First-principles data

According to DFT (r2SCAN), a nitrogen-for-oxygen substitution (6-fold site) in BaPbTa2O6 (Cmmm) (1 in every 18 substituted) has a substitution energy of 1.92 eV.
At the MACE-MPA-0 (machine-learned potential) level, Ni6SnTeSe (I4mm) shows a single-crystal elastic constant C44 of 47.83 GPa, a Poisson's ratio (Hill) of 0.326, a polycrystalline longitudinal elastic wave velocity vl of 4.455 km/s, a transverse elastic wave velocity in the polycrystal of 2.265 km/s and an elastic Debye temperature θD of 308.6 K.
According to DFT (PBEsol), neutral antisite silicon on the nickel sublattice in La2NiCuSi4 (Amm2) (32-site supercell, all Δμ = 0 relative to the elemental phases) has a defect formation energy of 1.40 eV.
At the r2SCAN+D3(BJ)-ATM level, an ordered In0.8Ga0.2As(100) slab (I-4m2) (film thickness 8.5 Å) shows a theoretical band gap of 1.14 eV. Experiment gives In0.8Ga0.2As (alloy, F-43m) a band gap of 0.51 eV (film, 300 K, direct, epitaxial single crystal on (100) GaAs, n = 1e17 to 1e18 cm-3, electroreflectance).
At the hybrid DFT (HSE06) level, InGaAl4P6 (P3m1) shows a theoretical largest energy gap near the Fermi level of 1.813 eV and a theoretical energy gap between occupied and unoccupied states of 1.813 eV.
According to DFT (r2SCAN), a neutral native fluorine interstitial in rhombohedral ScF3 (R-3c) (Sc-rich limit, 32-atom supercell) (remark: doubtful: it includes the strain energy of another functional's geometry) has a defect formation energy of 6.34 eV.
At the DFT (r2SCAN) level, the neutral zinc vacancy (site 4 of 6) in Zn3SSe2 (P3m1) (36-site supercell, all Δμ = 0 relative to the elemental phases) shows a defect formation energy of 4.28 eV.
According to DFT (r2SCAN), a cadmium-for-indium substitution (site 2 of 4) in ordered In0.75Ga0.25As (Amm2) (1 in every 12 substituted) has a substitution energy of 0.92 eV.
According to DFT (r2SCAN), BaGaSnSb3 (P21/m) has a N(E) within ~0.4 eV of EF of 0.202 states/eV per atom.
At the DFT (r2SCAN) level, the neutral magnesium vacancy in ordered Mg0.25Cd0.25Zn0.5Te (R3m) (32 atoms per supercell) (remark: doubtful: the moment doesn't fit the electron count, so bands are partly filled on this k-mesh) shows a total magnetic moment per cell of 1.482 μB and a max. atomic spin moment ms of 0.175 μB.
According to DFT (PBEsol), a rhodium-for-nickel substitution in B2 NiMn (Pm-3m) (1 in every 16 substituted) has a N(E) within ~0.4 eV of EF of 0.798 states/eV per atom, a spin polarization ratio near the Fermi energy of -33.56 %, a total magnetic moment per cell of 69.41 μB and a max. atomic spin moment ms of 3.466 μB.
At the hybrid DFT (HSE06) level, Ti4MoN4 (I4/m) shows a theoretical band gap of 0.00 eV.
At the DFT (PBEsol) level, Al substituting for Ni in ZrNi2Si2 (I4/mmm) (1 in 10) shows a N(E) within ~0.4 eV of EF of 0.478 states/eV per atom.
According to MACE-MPA-0+D3(BJ) (machine-learned potential), LuSc5IrO12 (P1) has a ΔEf of -3.18 eV atom⁻¹.
According to optB88-vdW, a CaAg2SnS4(100) slab (I-42m) (film thickness 15.3 Å) (remark: doubtful: it includes the strain energy of another functional's geometry) has a surface energy of 0.78 J m⁻².
At the DFT (LDA) level, a (110) film of ZrTiCoPd (about 8 Å thick (on the ordered crystal's own axes), with Ir for the outermost Co) shows a N(E) within ~0.2 eV of EF of 0.861 states/eV per atom.
According to DFT (r2SCAN), a film with its surfaces parallel to the (110) planes of Ca3Pd2Au (about 7 Å thick, with silver in place of the outermost gold) has a N(E) within ~0.2 eV of EF of 0.313 states/eV per atom.
According to hybrid DFT (HSE06), a Cs2SrZn2Se4(110) slab (C2/m) (film thickness 12.2 Å) has a theoretical lowest direct band-gap energy E_dir of 2.956 eV.
At the r2SCAN+rVV10 level, a TaRh(100) slab (Pmma) (film thickness 13.6 Å) shows an E_vac − EF of 4.53 eV.
At the TPSS level, a lead-for-strontium substitution in Ba2SrB2O6 (R-3m) (1 in every 4 substituted) shows a theoretical largest energy gap near the Fermi level of 3.840 eV and a theoretical energy gap between occupied and unoccupied states of 3.840 eV.
At the optB86b-vdW level, a CuAl3(11-20) slab (R-3m) (film thickness 7.0 Å) (remark: doubtful: it includes the strain energy of another functional's geometry) shows a surface energy of 1.17 J m⁻².
According to SOGGA11, neutral antisite palladium on the tellurium sublattice in Pd2AuTe6 (P-31m) (27 atoms per supercell) (remark: doubtful: the cells may differ in a second way, such as a distortion that only some of them made, so their differences needn't come from the stated change) has a N(E) within ~0.4 eV of EF of 0.481 states/eV per atom.
At the DFT (r2SCAN) level, the neutral aluminum vacancy (site 2 of 3) in ordered In0.25Ga0.25Al0.5P (P-4m2) (32 atoms per supercell) shows a theoretical largest energy gap near the Fermi level of 0.537 eV and a theoretical energy gap between occupied and unoccupied states of 0.000 eV.
At the MACE-MPA-0 (machine-learned potential) level, the (100) surface of NpNi2Ge2 (I4/mmm) (4.0 Å film) (remark: not the ground state) shows a surface energy of 1.33 J m⁻².